Calculations on As on Zn's site in ZnInGaO4 (space group R3m) (ordered model, charge +1, no free-carrier scattering, 1e20 defects/cm³, averaged over directions) with PBEsol (partly with r2SCAN force constants) + T-matrix and Boltzmann transport (remark: the same calculation in r2SCAN missed its lab check on dopants that give free carriers; the defect's scattering is probably a little low; the real, disordered material conducts heat much less well; rough, as it relaxed to another structure than r2SCAN's; that move may be an artifact of one k-point) yield a κ_ph at 300 K for a 20 nm phonon-boundary scattering length of 4.44 W/m-K, a κ_ph at 300 K for a 100 nm phonon-boundary scattering length of 6.65 W/m-K and a κ_ph at 300 K for a 1000 nm phonon-boundary scattering length of 9.74 W/m-K.
Calculations on the reaction O-H* + MoCl5 → O-MoCl4* + HCl at a full inhibitor layer of butylphosphonic acid (bound by BuPO3H2 + OH* → PC4H10O3* + H2O; 3.3 per nm²) on amorphous HfO2 with 6.7 OH per nm² (1.19 nm² cell, gas at 10 Pa) with transition-state theory on r2SCAN+rVV10 (remark: not checked against measurements; a higher saddle may lie on the way; an unconfirmed saddle; one patch of a glass that a learned potential made; the separated products may be too high; with estimated vibrations) yield a log10 of the site-normalized net reaction rate in s⁻¹ at 250 °C, with competing channels neglected of -3.1, a log10 of the site-normalized net reaction rate in s⁻¹ at 400 °C, with competing channels neglected of -2.6 and a log10 of the site-normalized net reaction rate in s⁻¹ at 550 °C, with competing channels neglected of -2.3.
Calculations on a surface C atom (bonded to 3 H, and to C of the adsorbate; 1.8 Å below the adsorbate-free surface's top heavy atom) beside reacted acetone (turned into C4H9O (with CH3 from the slab, on Si)) on α-cristobalite SiO2(101) surface with 2.4 OSi(CH3)3 and 2.4 OH groups per nm² (θ = 0.61 nm⁻²) with HSE06 ΔSCF on r2SCAN+rVV10 geometries (remark: its lab check passed, but had no case like this; one of several forms of this termination; other products may be lower) yield a C 1s core-electron binding energy (CEBE) from the adsorbate-free substrate's vacuum level on a scale anchored to one measured line of 288.96 eV.
With B3LYP-D4/C-PCM, we obtain for the second transition state in the aqueous cleavage of the Si-N bond of Si(OH)3-NH2 (a cluster model of silicon nitride) by water (3 further explicit waters, in pure water, associative path; at this point: Si-N breaks) a distance between the central Si and the leaving N of 2.503 Å and an unsigned wavenumber of the imaginary mode of 157 cm⁻¹.
Calculations on the decomposition of adsorbed Ta(NH)Br to adsorbed Ta(NH) and adsorbed Br on the nitrogen-terminated (10-11) face of ε-TaN with rev-vdW-DF2 yield a Ta–Br distance in the transition state, breaking bond of 3.32 Å, a modulus of the imaginary harmonic frequency of the transition structure on a rigid slab of 61 cm⁻¹, a Q_ads^TS (Bader, net) of -0.74 e and a ZPE correction to E_a,fwd of -0.02 eV.
With optB88-vdW//rev-vdW-DF2, we obtain for HCOOH(a) → CHOH(a) + O(a) on the Ru(10-11) facet (remark: not checked against measurements) a surface reaction energy ΔE, each adsorbate in its own cell of -0.67 eV.
Calculations on gaseous SiCl3(OH) with PBE0-D3(BJ) yield a smallest Si-Cl interatomic distance, central atom to ligand of 2.017 Å, a longest Si-Cl bond length, centre to ligand of 2.031 Å, a Si-L bond length (L bound through O) of 1.616 Å, a q(Si) of the central atom, IAO of 1.33 e and a QTAIM atomic charge q(Si) at the central atom of 3.06 e.
With r2SCAN-D4//ωB97X-D3(BJ), we obtain for the gas-phase dissociative electron attachment e⁻ + SeH(SiMe3) → Se(SiMe3) + H⁻ (remark: not checked against measurements) a thermochemical threshold at 0 K of 2.56 eV.
Calculations on the reaction MoOF4 → MoOF3* + F* on hydroxylated m-ZrO2(-111) with 4.5 bridging OH/nm² (in-plane cell area 1.33 nm², pressure of the gas 10 Pa) with transition-state theory on r2SCAN+rVV10 (remark: this method missed its lab check on sticking probabilities; includes a rearrangement of the surface; the product can fall back, so it assumes a further step that takes 1 s; with estimated vibrations) yield a log10 of the site-normalized net reaction rate in s⁻¹ at 150 °C, with competing channels neglected of -15.3, a log10 of the site-normalized net reaction rate in s⁻¹ at 250 °C, with competing channels neglected of -12.4, a log10 of the site-normalized net reaction rate in s⁻¹ at 350 °C, with competing channels neglected of -10.5 and a log10 of the site-normalized net reaction rate in s⁻¹ at 450 °C, with competing channels neglected of -9.1.
With HSE06 on r2SCAN geometries, we obtain for a Zn atom (neighbours O at 1.94, 1.97, 2.00 and 2.37 Å; nearest metal Ga at 2.84 Å; 2.07 Å from the defect) at an O vacancy (charge +1; the missing O was bonded to 1 Ga and 3 Zn; nearest metals Ga at 1.7 Å, Zn at 2.1 Å, Zn at 2.4 Å, Zn at 2.7 Å and Zn at 3.3 Å) in a-InGaZnO (In:Ga:Zn = 1:3:6) (remark: not checked against measurements; a learned potential made the glass; the isotropic part lacks core polarization; this form is never the stable one in HSE06) an A_iso(⁶⁷Zn) of 28.1 MHz, a principal ⁶⁷Zn HFCC (smallest in magnitude) of 24.3 MHz, an intermediate-magnitude principal value of the ⁶⁷Zn hyperfine tensor of 28.0 MHz and a principal value of A(⁶⁷Zn) with the largest magnitude of 32.0 MHz.
With ωB97M-V//ωB97X-D3(BJ), we obtain for the gas-phase ligand-exchange reaction Ti(CH3)Cl3 + Si2H6 → TiH(CH3)Cl2 + SiH3SiH2Cl (remark: not checked against measurements) a heat of reaction ΔH at 298 K of 97.0 kJ/mol, a Δ_rG(100 °C, 1 bar) of 84.9 kJ/mol, a Δ_rG(200 °C, 1 bar) of 81.9 kJ/mol, a Δ_rG(300 °C, 1 bar) of 78.9 kJ/mol and a Δ_rG(400 °C, 1 bar) of 75.9 kJ/mol.
With r2SCAN+rVV10//rev-vdW-DF2, we obtain for the reaction Mo((CH3)3CN)2(N(CH3)2)2* + O* → Mo((CH3)3CN)2(CH3NCH2)(N(CH3)2)* + OH* on Mo(110) precovered with 4.6 O per nm² (slab area 1.75 × 10⁻¹⁴ cm² per cell) (remark: the same calculation in rev-vdW-DF2 missed its lab check on clean surfaces' barriers; the clean surface's cell may differ in width) a change in transition-state energy from the clean surface, with both energies relative to the gas of 0.86 eV.
With r2SCAN on HSE06 geometries, we obtain for a defect pair of a N-site vacancy and a substitutional B impurity at the Si site in Si2N2O (space group Cmc2_1) (charge -1, spin 1/2, about C1 symmetry, nucleus: N with 3 Si at 1.71 to 1.83 Å, 3.2 Å from the atom with the most spin) (remark: this charge is never the stable one) a C_Q(¹⁴N) of -2.24 MHz and a ∫(ρ↑ − ρ↓) dV over the atom's Voronoi cell of 0.043 electrons.
Calculations on gaseous InBr3(NCMe) (name: (acetonitrile)tribromoindium) with ωB97M-V//ωB97X-D3(BJ) (remark: not checked against measurements) yield an IE_v of 9.92 eV, an adiabatic ionization energy (AIE) of 9.14 eV, an electron affinity at the fixed neutral geometry of 0.08 eV, an AEA (anion consists of loosely bound fragments) of 2.05 eV and a vertical detachment energy (VDE) of the anion as a loosely bound fragment complex of 3.84 eV.
With r²SCAN, we obtain for an O atom (bonded to 1 In and 2 Ga; 1.68 Å from the defect) at interstitial H (charge -1; as a hydroxyl; nearest metals Ga at 2.4 Å, Ga at 2.5 Å, In at 2.6 Å, Ga at 2.7 Å and In at 2.9 Å) in a-InGaZnO (In:Ga:Zn = 1:4:1) (remark: not checked against measurements; a learned potential made the glass; metals trap two of the electrons, and in HSE06 such forms are almost never as stable as charge +1; includes a lasting rearrangement of the glass; without the cell's charged background, about 0.2 eV higher per unit of positive charge; with the core hole its sign may differ) an initial-state O 1s core-level shift (CLS) from the mean O binding energy in the defect-free film of 0.17 eV and an initial-state chemical shift of the O 1s XPS binding energy from the same atom's defect-free value of -0.06 eV.
With r2SCAN+rVV10, we obtain for adsorbed WF6 on a bare β-Mo2N (001) surface (associative (non-dissociative) adsorption at 0.69 nm⁻²) (remark: this method missed its lab check; the surface is metastable, as it has a lower form) an adsorbate binding energy E_b (more negative = stronger binding) of -3.41 eV.
Calculations on the reaction Mo(N(CH3)2)2* → Mo(N(CH3)2)* + N(CH3)2* on Si-terminated hexagonal MoSi2(10-11) with harmonic transition-state theory on RPBE//rev-vdW-DF2 (remark: only an estimate, as no saddle converged) yield a log10 of the forward rate coefficient in s⁻¹ at 200 °C of 10.6, a log10 of the forward rate coefficient in s⁻¹ at 300 °C of 11.0, a log10 of the forward rate coefficient in s⁻¹ at 400 °C of 11.3 and a log10 of the backward rate constant in site⁻¹ s⁻¹ at 300 °C and unit coverages of 5.7.
Calculations on a substitutional B impurity at the Mg site in sellaite (MgF2) with HSE06 (remark: this method missed its lab check on levels) yield an emission FWHM at 300 K for hole capture in charge state 0 of 1.25 eV.
Calculations on the recoil ejection of SiH from the surface of H-passivated Si(111) (one H per top-layer Si) (kick 25° from the outward normal at a random open azimuth to the group SiH as a whole, which has 3 Si-Si bonds to the surface and whose Si lies 1.50 Å below the highest atom, 1.15 nm² cell at 0 K) with r²SCAN (remark: Bader's method divides the host's own bonds unreliably) yield a Bader effective charge of the struck silicon atom before momentum transfer of 0.66 e and an average net atomic charge (Bader) per Si atom bonded to it before the recoil is applied of -0.03 e.
Calculations on a defect pair of a substitutional O impurity and a substitutional N impurity in cubic diamond (C) (charge-state-specific ground-state geometry) with DD-r2SCAN yield a lowest principal value of the elastic dipole tensor for q = +1, E_F = E_VBM (positive = expansive) of -5.7 eV, an intermediate principal value of the elastic dipole tensor (positive = expansive) for charge state +1, Fermi level at the VBM of -5.7 eV and a largest principal value of the elastic dipole tensor in charge state +1 with the Fermi level at the VBM (positive for lattice expansion) of 27.9 eV.
With B2GP-PLYP-D3(BJ)//ωB97X-D3(BJ), we obtain for gaseous F2 (name: fluorine) (remark: not checked against measurements) an adiabatic electron affinity with substantial bond lengthening in the anion of 3.32 eV and a vertical photodetachment energy of the anion (markedly stretched structure) of 4.64 eV.
With r2SCAN on HSE06 geometries, we obtain for a Zn-site vacancy in ZnO (charge +1, spin 3/2, about C3v symmetry, nucleus: Zn with 4 O at 1.94 to 2.00 Å, 2.0 Å from the atom with the most spin, mean of 6 alike) (remark: the isotropic part lacks core polarization) an a_iso(⁶⁷Zn) of -6.87 MHz and an axial component (A∥ − A_iso)/2 of the ⁶⁷Zn hyperfine tensor of -0.67 MHz.
With ωB97X-D3(BJ), we obtain for gaseous HfCl2(NEt2) (name: dichloro(diethylamido)hafnium) an E_ZPE of 3.850 eV.
Calculations on a 6-atom Sb cluster on monolayer MoS2 (lowest form found, unreacted with the surface) with PBEsol (remark: the same calculation in r2SCAN+rVV10 missed its lab check) yield a binding energy per atom relative to isolated adatoms (positive = bound) of 2.18 eV, a detachment energy of one atom to an isolated adatom of 2.77 eV, a binding energy per atom relative to free atoms (positive = bound) of 2.65 eV, a fragmentation energy into adsorbed clusters of 4 and 2 atoms of 1.47 eV and a fragmentation energy into adsorbed clusters of 3 and 3 atoms of 2.77 eV.
With r2SCAN+rVV10, we obtain for tetragonal (P42/nmc) ZrO2 with Ca on 3.12% of the cation sites and compensating vacancies on 1.56% of the O sites (clamped to the polar phase's (001) plane at -1% biaxial strain, in its own lowest orientation, one quasi-random Zr31CaO63 cell) (remark: not checked against measurements) a mean optical dielectric constant of 5.03.
Calculations on gaseous P2H4 (name: diphosphane) with B2GP-PLYP-D3(BJ)//ωB97X-D3(BJ) (remark: not checked against measurements; the ion is at best metastable) yield an EA (adiabatic) of -0.34 eV and an E(neutral) − E(anion) at the anion's equilibrium geometry of 0.68 eV.
Calculations on the aqueous cleavage of the Ti-O bond of Ti(OH)3-OSi(OH)3 (a cluster model of a silicate of Ti) by acid hydrolysis with H3O⁺ (3 additional explicit water molecules, 1 M etchant, hydrolysis) with PBE0-D3(BJ)/SMD//B3LYP-D4 (remark: this method missed its lab check; the change with temperature is unreliable; the metal has fewer neighbors than in many solids, so may react far more easily than its film; the metal may hold too few waters; ωB97M-V's barriers on metals are below measured ones; forms with a further bridge, which can be much lower, were left out) yield a log10 k (Eyring, per bond, k in s⁻¹, 80 °C, 1 M etchant) of 5.2 and a log10 k (Eyring, per bond, k in s⁻¹, 160 °C, 1 M etchant) of 4.5.
Calculations on an In atom (bonded to 4 O; to 5 O without the defect; 3.65 Å from the defect) at an O vacancy holding one H (charge +1; as H on metal; the missing O was bonded to 3 In and 1 Ga; nearest metals Ga at 1.7 Å, In at 2.2 Å, In at 2.5 Å, Ga at 3.3 Å and In at 3.4 Å) in amorphous In-Ga oxide (In:Ga = 3:1) with LAK on r2SCAN geometries (remark: such values missed their lab check, which had only other elements; a learned potential made the glass) yield an indium-115 quadrupolar coupling C_Q of -292 MHz.
Calculations on a substitutional Na impurity at the In site in InAl7N8 (space group Cm) (ordered alloy) with r²SCAN yield an unpaired-electron count n_unp at a net charge of -1 of 1 and an unpaired-electron count n_unp at a net charge of -2 of 0.0.
Calculations on the reaction SiH2Cl* → SiH* + HCl(g) (elimination from an adsorbed fragment; the group's Cl leaves with one of its own H atoms) at two bonded surface atoms (Ge-SiH2Cl and Ge-H) on otherwise H-passivated Ge(110) surface (slab model with a 1.36 nm² lateral cell) with transition-state theory on RPBE//r2SCAN+rVV10 (remark: not checked against measurements; the products lie above the transition state) yield a lg(k/s⁻¹) at 300 °C of -6.0, a lg(k/s⁻¹) at 400 °C of -3.1 and a lg(k/s⁻¹) at 500 °C of -1.0.
Calculations on the gas-phase dissociation Ti(OEt)2⁺ → Ti(OEt) + OEt⁺ (rearranged) with ωB97M-V//ωB97X-D3(BJ) (remark: not checked against measurements; a ground state's spin is unsure) yield a dissociation energy (T = 0 K) of 4.90 eV.
With RPBE//rev-vdW-DF2, we obtain for SiH3F/Ir(211) (remark: the same calculation in rev-vdW-DF2 missed its lab check; some starts fell apart, so it may be short-lived) an adsorption energy ΔE_ads (exothermic negative) of 0.18 eV and an E_form (ref. HF(g), SiH4(g), H2(g)) of -0.80 eV.